DFT (r2SCAN) predicts that Fr3Ag2F6 (space group I4/mmm) has a first-neighbor distance r(Ag–F) of 2.22 angstrom and a first-neighbor distance r(Fr–F) of 3.05 angstrom.

r2SCAN+U gives langasite-type Pb$_{3}$Mn$_{3}$(TeO$_{6}$)(PO$_{4}$)$_{2}$ an electron effective mass of 0.55 mₑ.

DFT (r2SCAN) gives La$_{6}$IrSn$_{2}$ (space group P$\bar{6}$2m, No. 189) a N_5d(E$_{F}$) of La in states/(eV·La atom) of 1.08, a N_4f(E$_{F}$) of La in states/(eV·La atom) of 0.11, a N_5d(E$_{F}$) of Ir in states/(eV·Ir atom) of 0.33, a N_5s(E$_{F}$) of Sn in states/(eV·Sn atom) of 0.029 and a N_5p(E$_{F}$) of Sn in states/(eV·Sn atom) of 0.29.

DFT (r2SCAN) predicts that CuAu2Sn4 (space group C2/m) has an Im ε$_{inter}$ at ħω = 3 eV of 9.5 and an Im ε$_{inter}$ at ħω = 5 eV of 4.1.

r2SCAN+rVV10 shifted to the HSE06 gap predicts that C$_{12}$H$_{13}$CdCl$_{2}$N$_{5}$ (space group P$\bar{1}$, No. 2) has a refractive index (589 nm, 13° from c) of 1.68, a real part of the refractive index at 589 nm with the electric field 24° off the b axis of 1.82 and a refractive index at 589 nm nearly normal to the bc plane of 1.94.

r2SCAN+U shifted to the HSE06 gap predicts that Mn$_{2}$Si$_{2}$O$_{7}$ (space group C2/m, No. 12) has a refractive index (589 nm, 32° from c) of 1.76, a principal refractive index at 589 nm (51° from a) of 2.00 and a refractive index n$_{b}$ at 589 nm of 2.03.

DFT (r2SCAN) gives Ba5SrO6 (space group C2/m) a G-modulus of 39.5 GPa, an elastic modulus (E) of 101 GPa, a lateral contraction ratio ν of 0.28, a crystal density of 5.85 g/cm^3, a bulk modulus (K) of 77.5 GPa and an A^U of 0.04.

DFT (r2SCAN) gives Ca$_{2}$LaTaO$_{6}$ (space group C2/m, No. 12) an electron effective mass of 0.89 mₑ.

DFT (r2SCAN) predicts that heptascandium decachloride (space group C2/m, No. 12) has a bulk modulus B$_{0}$ of 19 GPa.

DFT (r2SCAN) predicts that RuIr$_{6}$Ga (space group P4/mmm, No. 123) has an Im ε$_{inter}$ at ħω = 0.5 eV of 105, an Im ε$_{inter}$ at ħω = 0.75 eV of 70, an Im ε$_{inter}$ at ħω = 1 eV of 69, an Im ε$_{inter}$ at ħω = 1.25 eV of 72, an Im ε$_{inter}$ at ħω = 1.5 eV of 73 and an Im ε$_{inter}$ at ħω = 2 eV of 47.

DFT (r2SCAN) gives SrAl3Ge3 (space group R-3) a G-modulus of 27.5 GPa, an elastic modulus (E) of 69.4 GPa, a lateral contraction ratio ν of 0.26, a crystal density of 3.76 g/cm^3, a bulk modulus (K) of 47.0 GPa and an A^U of 0.72.

DFT (r2SCAN) predicts that Y6Pd2Zn (space group Immm) has a CIE 1976 lightness of 80, an a* of -1, a CIELAB b* (+ yellow, − blue) of 3 and a CIELAB chroma of 3.